Relaxed structures from a DFT study of O on Si's site at the intrinsic stacking fault on (111) in SiC (F-43m)

They can include metastable forms, forms that only their symmetry keeps from distorting, and reference structures, such as a clean host or a free molecule. Many lattices were held, and may come from another functional. Learned potentials proposed many of the starting structures, and made any amorphous part.

A periodic cell with the fault and a point defect at one site (132 C, 1 O and 131 Si atoms), relaxed in r2SCAN:
264
Lattice="9.2362 -5.3325 0 0 10.6651 0 0 0 27.6685" pbc="T T T"
C 3.181 0.081 1.84
C 4.599 2.537 1.84
C 1.362 2.769 1.812
C 4.612 -2.663 1.875
C 7.675 -2.679 1.88
C 0 0.009 1.879
C 6.185 -0.016 1.871
C 7.691 2.67 1.876
C 3.071 5.328 1.88
C 6.126 5.287 1.879
C 0 5.359 1.88
C 1.563 8.048 1.879
O 3.351 1.62 2.282
Si 9.228 -3.557 2.518
Si 4.658 -0.886 2.51
Si 7.712 -0.897 2.506
Si 1.569 -0.809 2.514
Si 6.174 1.741 2.51
Si 4.564 4.378 2.514
Si 7.692 4.44 2.508
Si 1.536 4.452 2.518
Si 0.008 7.139 2.508
Si 3.079 7.116 2.508
Si 6.137 7.088 2.508
C 9.224 -3.556 4.4
C 1.544 -0.874 4.392
C 4.624 -0.887 4.39
C 7.699 -0.89 4.392
C 6.159 1.771 4.39
C 4.607 4.432 4.392
C 7.692 4.444 4.392
C 1.534 4.454 4.4
C 0.001 7.12 4.393
C 3.076 7.114 4.392
C 6.149 7.104 4.392
C 3.073 1.781 4.605
Si 3.081 -1.771 5.018
Si 6.159 -1.78 5.019
Si 1.526 0.896 5.027
Si 4.622 0.886 5.024
Si 7.7 0.888 5.019
Si 6.152 3.549 5.018
Si -0.001 3.555 5.024
Si 3.066 3.563 5.027
Si 1.537 6.228 5.024
Si 4.611 6.216 5.017
Si 7.69 6.22 5.024
Si 0 8.896 5.017
C 3.077 -1.774 6.904
C 6.158 -1.779 6.906
C 9.234 -1.777 6.91
C 1.527 0.888 6.925
C 4.625 0.884 6.921
C 7.697 0.889 6.906
C 3.073 3.566 6.925
C 6.153 3.554 6.904
C 9.234 3.559 6.905
C 1.537 6.227 6.91
C 4.613 6.221 6.905
C 7.69 6.22 6.91
Si 4.616 -2.665 7.531
Si 7.695 -2.667 7.535
Si 3.077 0.004 7.536
Si 6.161 -0.002 7.539
Si 1.536 2.668 7.54
Si 4.613 2.666 7.536
Si 7.694 2.667 7.531
Si -0.001 5.334 7.535
Si 3.074 5.34 7.542
Si 6.152 5.331 7.534
Si 9.227 5.332 7.542
Si 1.537 8.004 7.534
C 4.615 -2.665 9.419
C 7.694 -2.666 9.422
C 3.076 0 9.423
C 6.158 -0.001 9.425
C 9.234 0.001 9.422
C 1.536 2.668 9.427
C 4.616 2.668 9.423
C 7.694 2.667 9.419
C 3.076 5.337 9.427
C 6.153 5.333 9.421
C 9.23 5.332 9.427
C 1.537 8.002 9.421
Si 1.536 -0.887 10.049
Si 4.616 -0.888 10.047
Si 7.696 -0.889 10.05
Si 3.076 1.778 10.049
Si 6.155 1.778 10.047
Si 9.234 1.779 10.046
Si 4.615 4.445 10.049
Si 7.692 4.444 10.049
Si 3.076 7.114 10.049
Si 6.154 7.111 10.046
Si 9.233 -3.554 10.05
Si 1.537 4.446 10.05
C 6.154 -3.554 11.933
C 9.233 -3.554 11.936
C 1.536 -0.887 11.935
C 4.616 -0.888 11.934
C 7.695 -0.888 11.935
C 3.076 1.779 11.935
C 6.155 1.779 11.934
C 9.233 1.779 11.933
C 1.537 4.446 11.936
C 4.615 4.445 11.935
C 7.693 4.444 11.935
C 3.076 7.113 11.935
Si 3.076 -1.776 12.566
Si 6.155 -1.777 12.565
Si 9.234 -1.776 12.566
Si 1.536 0.89 12.566
Si 4.616 0.89 12.565
Si 7.694 0.89 12.565
Si 3.076 3.556 12.566
Si 6.154 3.556 12.566
Si 9.233 3.556 12.565
Si 1.536 6.223 12.565
Si 4.615 6.223 12.565
Si 7.693 6.222 12.565
C 7.693 -4.442 14.456
C 3.076 -1.776 14.457
C 6.155 -1.776 14.456
C 9.233 -1.776 14.457
C 1.536 0.89 14.457
C 4.615 0.89 14.456
C 7.694 0.89 14.456
C 3.075 3.556 14.457
C 6.154 3.556 14.456
C 9.233 3.556 14.456
C 1.536 6.223 14.456
C 4.615 6.223 14.456
Si 6.154 -3.554 15.086
Si 9.233 -3.554 15.087
Si 1.536 -0.887 15.086
Si 4.615 -0.887 15.086
Si 7.694 -0.887 15.086
Si 3.076 1.779 15.086
Si 6.154 1.779 15.086
Si 9.233 1.779 15.086
Si 1.536 4.445 15.087
Si 4.615 4.445 15.086
Si 7.694 4.445 15.086
Si 3.076 7.111 15.086
C 6.154 -3.554 16.977
C 9.233 -3.553 16.978
C 1.537 -0.887 16.977
C 4.615 -0.887 16.977
C 7.694 -0.887 16.977
C 3.075 1.779 16.977
C 6.155 1.779 16.977
C 9.233 1.779 16.977
C 1.536 4.445 16.978
C 4.615 4.445 16.977
C 7.694 4.445 16.977
C 3.076 7.111 16.977
Si 7.694 -4.442 17.603
Si 3.076 -1.776 17.603
Si 6.154 -1.776 17.602
Si 9.233 -1.776 17.603
Si 1.536 0.89 17.603
Si 4.615 0.89 17.602
Si 7.694 0.89 17.602
Si 3.076 3.557 17.603
Si 6.155 3.556 17.603
Si 9.233 3.557 17.603
Si 1.536 6.223 17.603
Si 4.615 6.222 17.603
C 7.694 -4.442 19.489
C 3.076 -1.776 19.488
C 6.154 -1.776 19.488
C 9.233 -1.775 19.489
C 1.536 0.891 19.489
C 4.615 0.891 19.487
C 7.694 0.891 19.488
C 3.075 3.557 19.489
C 6.155 3.557 19.488
C 9.234 3.557 19.488
C 1.536 6.223 19.489
C 4.615 6.222 19.488
Si 9.233 -5.331 20.116
Si 7.693 -2.665 20.115
Si 3.075 0.002 20.114
Si 6.154 0.002 20.113
Si 9.233 0.002 20.115
Si 1.536 2.668 20.115
Si 4.615 2.668 20.114
Si 7.695 2.668 20.114
Si 3.075 5.334 20.116
Si 6.155 5.334 20.116
Si 1.537 8.001 20.115
Si 4.615 7.999 20.115
C 9.233 -5.331 22.002
C 7.693 -2.665 22.002
C 3.076 0.001 22
C 6.154 0.002 21.998
C 9.233 0.002 22.002
C 1.535 2.669 22.002
C 4.615 2.668 22
C 7.696 2.669 22
C 3.076 5.334 22.002
C 6.155 5.334 22.002
C 1.537 8.001 22.002
C 4.615 7.999 22
Si 6.155 -3.554 22.629
Si 9.232 -3.553 22.629
Si 1.536 -0.887 22.628
Si 4.616 -0.889 22.623
Si 7.693 -0.886 22.626
Si 3.075 1.779 22.625
Si 6.157 1.78 22.623
Si 9.234 1.78 22.629
Si 1.536 4.446 22.629
Si 4.615 4.445 22.628
Si 7.694 4.445 22.629
Si 3.076 7.112 22.629
C 9.232 -3.553 24.516
C 1.537 -0.886 24.515
C 4.616 -0.891 24.507
C 7.691 -0.885 24.51
C 3.077 1.779 24.51
C 6.159 1.78 24.506
C 9.235 1.78 24.516
C 1.536 4.447 24.516
C 4.615 4.445 24.515
C 7.694 4.445 24.517
C 3.076 7.112 24.517
C 6.155 7.11 24.517
Si 3.077 -1.774 25.139
Si 6.155 -1.777 25.14
Si 9.229 -1.773 25.138
Si 1.536 0.892 25.139
Si 4.621 0.887 25.121
Si 7.695 0.891 25.14
Si 3.074 3.556 25.139
Si 6.154 3.555 25.139
Si 9.234 3.557 25.145
Si 1.537 6.224 25.146
Si 4.615 6.222 25.145
Si 7.693 6.222 25.147
C 3.08 -1.769 27.031
C 6.155 -1.78 27.027
C 9.224 -1.77 27.019
C 1.54 0.893 27.026
C 4.63 0.882 26.996
C 7.697 0.892 27.027
C 6.151 3.55 27.031
C 3.075 3.552 27.026
C 9.234 3.559 27.033
C 1.54 6.228 27.036
C 4.614 6.221 27.033
C 7.691 6.218 27.036
Si 3.094 0.02 27.623
Si 6.164 -0.004 27.65
Si 4.608 2.643 27.623
Si 4.616 -2.665 27.657
Si 7.694 -2.668 27.66
Si 0.001 0.005 27.66
Si 1.534 2.669 27.653
Si 7.695 2.667 27.657
Si 0 5.336 27.66
Si 3.075 5.33 27.66
Si 6.148 5.324 27.661
Si 1.542 8.011 27.661

A periodic cell with the fault and a point defect at one site (132 C, 1 O and 131 Si atoms), relaxed in r2SCAN:
264
Lattice="9.2362 -5.3325 0 0 10.6651 0 0 0 27.6685" pbc="T T T"
Si 4.618 -2.641 0.003
Si 0.001 0.018 -0.001
Si 6.156 0.018 -0.001
Si 1.539 8.024 0.003
Si 3.079 0.078 0.059
C 1.368 2.774 1.803
C 4.789 2.774 1.803
C 9.235 -5.329 1.886
C 4.614 -2.653 1.887
C 7.685 -2.657 1.879
C 6.159 0.004 1.886
C 9.23 0.023 1.875
C 7.709 2.676 1.879
C 3.079 5.35 1.876
C 6.164 5.356 1.875
C 1.544 8.012 1.887
C 3.079 0.027 2.022
Si 9.232 -3.555 2.506
Si 6.156 -3.545 2.508
Si 4.643 -0.892 2.542
Si 7.703 -0.885 2.505
Si 6.162 1.778 2.505
Si 7.691 4.447 2.505
Si 1.544 4.457 2.496
Si 4.614 4.457 2.496
Si 0.001 7.119 2.508
Si 3.079 7.117 2.508
Si 1.514 9.773 2.542
O 3.079 1.456 2.737
C 3.079 1.64 4.326
C 9.234 -3.577 4.39
C 4.637 -0.93 4.412
C 7.701 -0.91 4.393
C 6.16 1.755 4.39
C 1.541 4.42 4.377
C 4.617 4.42 4.376
C 7.693 4.423 4.393
C -0.001 7.086 4.394
C 3.079 7.091 4.393
C 6.159 7.086 4.394
C 1.522 9.735 4.412
Si 3.079 3.499 4.934
Si 6.171 -1.81 5.029
Si 1.514 0.838 5.013
Si 4.644 0.838 5.013
Si 7.699 0.865 5.018
Si 0.004 3.532 5.013
Si 6.154 3.533 5.013
Si 9.223 3.523 5.029
Si 1.542 6.196 5.015
Si 4.616 6.196 5.014
Si 7.696 6.198 5.018
Si 3.079 8.861 5.026
C 6.163 -1.804 6.911
C 1.541 0.863 6.898
C 4.618 0.864 6.898
C 7.697 0.866 6.905
C 0.002 3.533 6.9
C 3.079 3.502 6.852
C 6.156 3.533 6.9
C 9.232 3.529 6.911
C 1.54 6.195 6.899
C 4.618 6.195 6.899
C 7.698 6.199 6.905
C 3.079 8.863 6.908
Si 7.702 -2.689 7.534
Si 3.079 -0.024 7.529
Si 6.16 -0.025 7.532
Si 1.541 2.64 7.518
Si 4.618 2.64 7.518
Si 7.693 2.643 7.534
Si 0.001 5.309 7.53
Si 3.079 5.295 7.506
Si 6.158 5.31 7.529
Si 9.235 5.308 7.532
Si 1.539 7.973 7.532
Si 4.62 7.973 7.532
C 7.7 -2.685 9.419
C 3.079 -0.019 9.415
C 6.157 -0.018 9.417
C 1.542 2.648 9.408
C 4.617 2.648 9.408
C 7.695 2.648 9.419
C 0 5.314 9.416
C 3.079 5.305 9.401
C 6.158 5.314 9.416
C 1.54 7.978 9.417
C 4.619 7.978 9.417
C 0.002 10.646 9.417
Si 4.618 -0.908 10.044
Si 7.698 -0.906 10.045
Si 0.003 1.76 10.043
Si 3.079 1.76 10.04
Si 6.156 1.761 10.043
Si 1.54 4.424 10.039
Si 4.619 4.424 10.039
Si 7.697 4.427 10.045
Si 0 7.092 10.045
Si 3.08 7.087 10.037
Si 6.159 7.092 10.045
Si 1.541 9.758 10.044
C 4.618 -0.901 11.93
C 7.697 -0.9 11.93
C 0.002 1.766 11.929
C 3.079 1.765 11.928
C 6.157 1.766 11.929
C 1.541 4.431 11.927
C 4.618 4.431 11.926
C 7.698 4.432 11.93
C 0 7.098 11.93
C 3.079 7.094 11.926
C 6.159 7.098 11.93
C 1.54 9.763 11.93
Si 6.158 -1.789 12.563
Si 1.541 0.877 12.562
Si 4.618 0.878 12.562
Si 7.697 0.878 12.563
Si 0.001 3.544 12.562
Si 3.079 3.544 12.561
Si 6.157 3.544 12.562
Si 1.54 6.209 12.561
Si 4.619 6.209 12.561
Si 7.698 6.211 12.563
Si 0.001 8.876 12.563
Si 3.08 8.874 12.561
C 6.158 -1.782 14.454
C 1.54 0.883 14.454
C 4.618 0.883 14.454
C 7.697 0.884 14.454
C 0.001 3.55 14.453
C 3.079 3.55 14.453
C 6.158 3.55 14.453
C 1.54 6.216 14.453
C 4.619 6.216 14.453
C 7.698 6.217 14.454
C 0 8.882 14.454
C 3.079 8.881 14.453
Si 4.618 -0.893 15.086
Si 7.697 -0.893 15.086
Si 0.001 1.773 15.086
Si 3.079 1.774 15.086
Si 6.157 1.774 15.086
Si 1.54 4.44 15.086
Si 4.618 4.44 15.086
Si 7.697 4.44 15.086
Si 0 7.106 15.086
Si 3.079 7.105 15.085
Si 6.158 7.106 15.086
Si 1.54 9.772 15.086
C 6.158 -3.553 16.977
C 1.54 -0.887 16.978
C 4.618 -0.887 16.978
C 7.697 -0.887 16.978
C 0 1.779 16.977
C 3.079 1.78 16.978
C 6.157 1.779 16.977
C 1.54 4.446 16.978
C 4.618 4.446 16.977
C 7.697 4.445 16.977
C 0 7.112 16.978
C 3.079 7.112 16.977
Si 7.697 -4.441 17.604
Si 3.079 -1.775 17.605
Si 6.157 -1.775 17.605
Si 1.54 0.892 17.605
Si 4.618 0.892 17.605
Si 7.697 0.891 17.605
Si 0 3.558 17.605
Si 3.079 3.558 17.605
Si 6.157 3.558 17.605
Si 1.539 6.224 17.605
Si 4.618 6.224 17.605
Si 0 8.89 17.605
C 7.698 -4.436 19.491
C 3.079 -1.77 19.492
C 6.157 -1.77 19.491
C 1.54 0.897 19.491
C 4.617 0.897 19.491
C 7.696 0.897 19.491
C 0 3.563 19.491
C 3.079 3.565 19.492
C 6.157 3.563 19.491
C 1.539 6.23 19.491
C 4.618 6.23 19.491
C 0 8.895 19.492
Si 4.618 -2.657 20.121
Si 7.697 -2.658 20.119
Si 0.001 0.009 20.119
Si 3.079 0.009 20.121
Si 6.156 0.009 20.119
Si 1.54 2.676 20.12
Si 4.618 2.676 20.12
Si 7.696 2.675 20.119
Si -0.001 5.342 20.119
Si 3.079 5.344 20.121
Si 6.158 5.342 20.119
Si 1.539 8.008 20.122
C 4.618 -2.652 22.009
C 7.698 -2.653 22.006
C 0.002 0.014 22.006
C 3.079 0.014 22.008
C 6.155 0.013 22.006
C 9.235 0.014 22.005
C 1.54 2.681 22.006
C 4.617 2.681 22.006
C 7.696 2.679 22.006
C 6.158 5.347 22.005
C 3.078 5.351 22.009
C 1.539 8.013 22.01
Si 6.158 -3.541 22.635
Si 1.54 -0.874 22.638
Si 4.617 -0.874 22.638
Si 7.695 -0.874 22.631
Si 0.002 1.791 22.634
Si 3.078 1.792 22.635
Si 6.155 1.791 22.634
Si 9.235 1.792 22.635
Si 1.539 4.461 22.633
Si 4.618 4.461 22.633
Si 7.698 4.459 22.631
Si 3.078 7.13 22.642
C 6.159 -3.537 24.521
C 1.54 -0.868 24.528
C 4.617 -0.868 24.528
C 7.693 -0.869 24.515
C 0.003 1.796 24.522
C 3.078 1.797 24.522
C 6.154 1.796 24.521
C 9.234 1.796 24.522
C 1.539 4.466 24.517
C 4.618 4.466 24.517
C 7.7 4.464 24.515
C 3.078 7.14 24.536
Si 7.7 -4.425 25.148
Si 9.233 -1.755 25.139
Si 7.693 0.908 25.148
Si 3.078 3.578 25.143
Si 6.16 3.577 25.139
Si 0 8.906 25.15
Si 6.157 -1.759 25.15
Si 3.079 -1.743 25.173
Si 1.543 0.908 25.156
Si 4.614 0.908 25.156
Si 1.538 6.243 25.151
Si 4.619 6.243 25.151
C 7.701 -4.423 27.034
C 6.156 -1.757 27.036
C 9.228 -1.749 27.018
C 1.54 0.915 27.047
C 4.617 0.914 27.047
C 7.692 0.909 27.034
C 3.079 3.58 27.023
C 6.166 3.584 27.018
C 1.54 6.247 27.037
C 4.618 6.247 27.037
C 0.001 8.908 27.036
C 3.079 -1.724 27.084
Si 7.699 -2.646 27.661
Si 9.234 0.022 27.659
Si 1.543 2.693 27.65
Si 4.615 2.693 27.65
Si 7.695 2.686 27.661
Si 3.079 5.353 27.659
Si 6.16 5.354 27.659

A periodic cell with the fault and a point defect at one site (132 C, 1 O and 131 Si atoms), relaxed in r2SCAN:
264
Lattice="9.2362 -5.3325 0 0 10.6651 0 0 0 27.6685" pbc="T T T"
C 2.973 0.081 1.839
C 1.556 2.535 1.839
C 4.792 2.766 1.812
C 7.7 -2.664 1.875
C 4.591 -2.618 1.879
C 6.155 0.007 1.879
C 7.716 2.652 1.879
C 0.029 5.285 1.879
C 3.084 5.326 1.879
C 9.206 5.315 1.87
C 6.155 5.356 1.879
C 1.543 8 1.875
O 2.804 1.62 2.28
Si 9.217 -3.593 2.51
Si 6.146 -3.528 2.508
Si 7.699 -0.894 2.508
Si 4.585 -0.81 2.514
Si 6.164 1.774 2.518
Si 1.592 4.376 2.514
Si 4.618 4.45 2.518
Si 7.68 4.434 2.506
Si 0.018 7.087 2.508
Si 3.076 7.114 2.508
Si 1.497 9.778 2.51
C 9.232 -3.563 4.389
C 6.154 -3.547 4.392
C 4.611 -0.875 4.392
C 7.7 -0.89 4.392
C 6.167 1.775 4.4
C 1.548 4.43 4.392
C 7.692 4.44 4.392
C 4.621 4.452 4.4
C 0.006 7.102 4.392
C 3.079 7.112 4.392
C 1.531 9.776 4.39
C 3.082 1.779 4.605
Si 3.074 -1.773 5.018
Si 6.155 -1.771 5.017
Si 1.534 0.885 5.023
Si 4.629 0.894 5.027
Si 7.702 0.886 5.023
Si 0.003 3.548 5.018
Si 3.089 3.561 5.027
Si 6.156 3.553 5.024
Si 9.232 3.551 5.019
Si 1.544 6.215 5.017
Si 4.619 6.226 5.023
Si 7.692 6.219 5.019
C 3.078 -1.775 6.904
C 6.158 -1.775 6.905
C 1.53 0.883 6.92
C 4.629 0.886 6.925
C 7.701 0.886 6.909
C 0.002 3.552 6.904
C 3.082 3.564 6.925
C 6.157 3.554 6.91
C 9.234 3.552 6.906
C 1.542 6.219 6.905
C 4.618 6.225 6.909
C 7.694 6.22 6.906
Si 4.618 -2.663 7.533
Si 7.697 -2.667 7.531
Si 3.079 0.002 7.535
Si 6.164 -0.002 7.542
Si 1.542 2.664 7.535
Si 4.619 2.666 7.54
Si 7.696 2.664 7.535
Si 0.003 5.33 7.533
Si 3.081 5.338 7.542
Si 6.156 5.332 7.535
Si 9.231 5.329 7.539
Si 1.539 7.998 7.531
C 4.618 -2.664 9.42
C 7.697 -2.667 9.419
C 3.079 -0.001 9.423
C 6.161 -0.002 9.427
C 1.539 2.666 9.423
C 4.62 2.667 9.427
C 7.697 2.665 9.422
C 0.002 5.331 9.42
C 3.08 5.336 9.427
C 6.157 5.333 9.422
C 9.233 5.33 9.425
C 1.54 7.999 9.419
Si 6.157 -3.555 10.046
Si 1.539 -0.889 10.047
Si 4.619 -0.888 10.049
Si 7.7 -0.89 10.049
Si 0 1.777 10.047
Si 3.079 1.777 10.049
Si 1.541 4.443 10.049
Si 4.618 4.444 10.05
Si 7.695 4.442 10.049
Si 0.001 7.109 10.046
Si 3.079 7.112 10.049
Si 6.159 1.777 10.05
C 6.158 -3.555 11.933
C 1.539 -0.889 11.933
C 4.618 -0.889 11.935
C 7.698 -0.89 11.935
C 0 1.777 11.934
C 3.079 1.777 11.935
C 6.158 1.777 11.935
C 1.54 4.443 11.935
C 4.618 4.444 11.935
C 7.696 4.443 11.935
C 0.001 7.11 11.933
C 3.079 7.111 11.935
Si 7.697 -4.444 12.565
Si 3.079 -1.777 12.566
Si 6.158 -1.778 12.565
Si 1.539 0.888 12.565
Si 4.619 0.889 12.566
Si 7.698 0.888 12.565
Si 0.001 3.554 12.566
Si 3.079 3.555 12.566
Si 6.157 3.554 12.566
Si 1.54 6.221 12.565
Si 4.618 6.222 12.565
Si 0 8.887 12.565
C 7.697 -4.444 14.456
C 3.079 -1.778 14.456
C 6.158 -1.778 14.456
C 1.539 0.888 14.456
C 4.618 0.888 14.456
C 7.697 0.888 14.456
C 0 3.554 14.456
C 3.079 3.555 14.456
C 6.157 3.555 14.457
C 1.54 6.221 14.456
C 4.618 6.221 14.456
C 0 8.887 14.456
Si 6.157 -3.555 15.086
Si 1.539 -0.889 15.086
Si 4.618 -0.889 15.086
Si 7.697 -0.889 15.086
Si 0 1.777 15.086
Si 3.079 1.777 15.086
Si 6.158 1.777 15.086
Si 1.539 4.443 15.086
Si 4.618 4.443 15.086
Si 7.697 4.443 15.086
Si 0 7.11 15.086
Si 3.079 7.11 15.086
C 6.157 -3.555 16.977
C 1.539 -0.889 16.977
C 4.618 -0.889 16.977
C 7.697 -0.889 16.977
C 0 1.777 16.977
C 3.079 1.777 16.977
C 6.158 1.777 16.978
C 1.539 4.443 16.977
C 4.618 4.444 16.978
C 7.697 4.443 16.977
C 0 7.109 16.977
C 3.078 7.109 16.977
Si 7.697 -4.444 17.602
Si 3.079 -1.778 17.602
Si 6.157 -1.778 17.603
Si 1.539 0.888 17.602
Si 4.618 0.888 17.603
Si 7.697 0.888 17.603
Si 0 3.555 17.602
Si 3.079 3.555 17.603
Si 6.158 3.555 17.603
Si 1.539 6.22 17.603
Si 4.618 6.221 17.603
Si 0 8.887 17.602
C 7.696 -4.444 19.488
C 6.157 -1.778 19.488
C 1.539 0.888 19.487
C 4.618 0.889 19.488
C 7.697 0.888 19.489
C -0.001 3.554 19.488
C 3.079 3.555 19.488
C 6.158 3.555 19.488
C 1.539 6.22 19.488
C 4.618 6.221 19.489
C 0 8.887 19.488
C 3.078 8.887 19.488
Si 4.617 -2.667 20.116
Si 7.696 -2.666 20.114
Si 0 0 20.113
Si 3.079 -0.001 20.114
Si 6.157 0 20.115
Si 1.539 2.666 20.114
Si 4.619 2.666 20.115
Si 7.697 2.666 20.115
Si 0 5.332 20.116
Si 3.079 5.332 20.115
Si 6.157 5.332 20.115
Si 1.539 7.997 20.114
C 4.617 -2.666 22.002
C 7.695 -2.666 22
C 0 0 21.998
C 3.079 -0.001 22
C 6.157 0 22.002
C 1.539 2.666 22
C 4.619 2.667 22.002
C 7.697 2.666 22.002
C -0.001 5.331 22.002
C 3.078 5.332 22.002
C 6.157 5.333 22.002
C 1.539 7.996 22
Si 6.156 -3.555 22.629
Si 9.234 -3.555 22.623
Si 4.618 -0.889 22.628
Si 7.696 -0.889 22.629
Si 3.079 1.777 22.625
Si 6.158 1.777 22.629
Si 1.539 4.443 22.628
Si 4.618 4.444 22.629
Si 7.698 4.444 22.626
Si 0 7.108 22.629
Si 3.078 7.11 22.629
Si 1.539 9.774 22.623
C 6.155 -3.555 24.516
C 9.232 -3.555 24.506
C 4.618 -0.888 24.515
C 7.696 -0.89 24.517
C 3.078 1.777 24.51
C 6.159 1.777 24.516
C 1.54 4.443 24.515
C 4.619 4.445 24.516
C 7.7 4.445 24.51
C 0 7.107 24.516
C 3.078 7.11 24.517
C 1.538 9.772 24.506
Si 7.695 -4.444 25.139
Si 3.077 -1.776 25.139
Si 6.156 -1.777 25.145
Si 1.533 0.885 25.12
Si 4.618 0.89 25.139
Si 7.697 0.887 25.146
Si 0 3.553 25.139
Si 3.08 3.554 25.139
Si 6.162 3.557 25.138
Si 1.539 6.22 25.145
Si 4.617 6.222 25.146
Si -0.001 8.885 25.139
C 7.693 -4.443 27.026
C 3.075 -1.771 27.03
C 6.157 -1.776 27.033
C 1.525 0.88 26.995
C 4.615 0.891 27.026
C 7.699 0.883 27.035
C 0.003 3.548 27.03
C 3.079 3.55 27.026
C 6.167 3.56 27.019
C 1.541 6.219 27.033
C 4.615 6.225 27.036
C -0.001 8.883 27.026
Si 3.061 0.019 27.623
Si 1.546 2.641 27.622
Si 9.226 5.326 27.649
Si 4.612 -2.656 27.66
Si 7.696 -2.668 27.657
Si 6.154 0.003 27.66
Si 4.62 2.667 27.653
Si 7.697 2.662 27.66
Si 0.006 5.322 27.66
Si 3.079 5.327 27.66
Si 6.155 5.334 27.66
Si 1.538 7.999 27.657
